Simulation summary

Within a calculation of effective masses (r2SCAN on HSE06's structure, without spin-orbit coupling), Ti3GeO8 (C222) is found to have an electron mass in the lightest direction of 0.71 mₑ, an electron mass in the heaviest direction of 20.99 mₑ, a density-of-states mass of the electrons of 1.81 mₑ, an electrons' distance to the next band at their edge of 0.47 eV, an electrons' least distance to the next band, among the states near their edge of 0.37 eV and a distance from the electrons' edge to the other spin's of 0.00 eV.

rock-salt germanium telluride(311) was studied in r2SCAN+rVV10, where its surface energy equals 0.41 J/m².

Within r2SCAN, Zr4N3(201) (C2/m) is found to have a work function of 3.29 eV.

PaP(100) (Fm-3m) was studied in r2SCAN, where its work function equals 3.04 eV.

Within r2SCAN, dilute-limit Si incorporation in TiTaC2 (P4/mmm) is found to have a heat of solution of Si on C's site of 2.77 eV, a heat of solution of Si on C's site at saturation of 3.24 eV and a change of volume by one atom of Si on C's site of 10.4 Å³.

Within DD-r2SCANH, Ca5Si2N6 (C2/m) is found to have a computed band gap of 4.44 eV.

Within r2SCAN+rVV10, ZrAsS (Immm) is found to have an energy of the cheapest swap of two unlike atoms of 3.92 eV.

Within r2SCAN, SrMg8Zn4 (I4/mmm) is found to have a density of 3.35 g/cm³, an energy above competing phases of 5 meV/atom, a cohesive energy of 1.76 eV/atom and a states at Fermi level of 0.34 per eV per atom.

Within r2SCAN, MnFeB (C2/m) is found to have a surface energy of the lowest termination of the easiest face of 2.31 J/m² and a work function of the lowest termination of the easiest face of 3.92 eV.

Within r2SCAN+D4, Bi4Se3 (R-3m) is found to have a density of 8.16 g/cm³, an energy above competing phases of 9 meV/atom and a states at Fermi level of 0.09 per eV per atom.

In2AlAs3 (I-4m2) was studied in r2SCAN+rVV10, where its net magnetic moment equals 0.00 μB per atom.

Within r2SCAN+rVV10, ordered CdSe0.25S0.75 (Pmn21) is found to have a shear modulus of 15 GPa and a Young's modulus of 42 GPa.

Within r2SCAN, LaAl2Si2 (P-3m1) is found to have a shear modulus of 43 GPa and a Young's modulus of 109 GPa.

Pd3Ga (Pm-3m) was studied in r2SCAN, where its density equals 11.02 g/cm³, its energy above competing phases equals 61 meV/atom, its cohesive energy equals 4.23 eV/atom and its states at Fermi level equals 0.83 per eV per atom.

SrPd2Zn2(112) (I4/mmm) was studied in r2SCAN, where its work function equals 3.60 eV.

BaGaN (Cmcm) was studied in r2SCAN, where its density equals 5.38 g/cm³, its energy above competing phases equals 40 meV/atom, its cohesive energy equals 3.85 eV/atom and its states at Fermi level equals 0.23 per eV per atom.

Within r2SCAN+rVV10, V3N2 (R-3c) is found to have a density of 6.22 g/cm³, an energy above competing phases of 50 meV/atom, a cohesive energy of 6.09 eV/atom and a states at Fermi level of 0.69 per eV per atom.

Within r2SCAN, BaBe3O4(0001) (P-62c) is found to have a surface energy of 0.76 J/m².

The (100) surface of Mg4Te3Se (P-4m2) was studied in band alignment in G0W0 (on r2SCAN's bands), where its ionisation energy by G0W0 equals 7.27 eV and its electron affinity by G0W0 equals 3.32 eV.

Within r2SCAN, Dy2Er3S7 (C2/m) is found to have a formation energy of -2.41 eV per atom.

Within HSE06, CsY3O5 (Pnma) is found to have a computed band gap of 5.45 eV.

Sc3Cu2Ga(11-20) (P-3m1) was studied in the study of adsorption in HSE06+D4 (starting from r2SCAN+rVV10's structures), where its adsorption energy of H by HSE06+D4 equals -1.11 eV.

MnPt4Zn3 (P4/mmm) was studied in r2SCAN, where its density equals 14.94 g/cm³, its energy above competing phases equals 7 meV/atom, its cohesive energy equals 4.45 eV/atom and its states at Fermi level equals 0.20 per eV per atom.

Cu7Au5 (P4/mmm) was studied in r2SCAN, where its shear modulus equals 38 GPa and its Young's modulus equals 105 GPa.

Within r2SCAN, AuGa (Pnma) is found to have a shear modulus of 28 GPa and a Young's modulus of 77 GPa.

Within r2SCAN, the (110) surface of Ti2MnOs (Fm-3m) is found to have a work function of 4.52 eV.

Within r2SCAN+rVV10, ordered Hg0.25Cd0.75Se (P-43m) is found to have a density of 6.20 g/cm³, an energy above competing phases of 9 meV/atom and a cohesive energy of 2.53 eV/atom.

Y2Cu3Ga5 (Ibam) was studied in r2SCAN, where its formation energy equals -0.54 eV per atom.

Within G0W0 with spin-orbit coupling, Ge2SiS6 (C2/c) is found to have a computed band gap of 3.34 eV.

Within r2SCAN, Lu8Y7MoO18(O2)7(120) (Cm) (remark: may be polar) is found to have a surface energy of 0.86 J/m².

Within r2SCAN+rVV10, Ba2Mg15Al2 (C2/m) is found to have a computed band gap of 0.00 eV.

The (103) surface of FeCuAl (P4/nmm) was studied in r2SCAN, where its surface energy equals 1.86 J/m².